Calculated properties

Al1 Mg6 Sn1 (P4/mmm) (cell parameters taken from Mg6GaAl) was studied in PBEsol, where its B0 equals 56 GPa.

Ni12 Si7 Zr2 (P-3) was studied in r2SCAN, where its enthalpy of formation equals -0.65 eV per atom.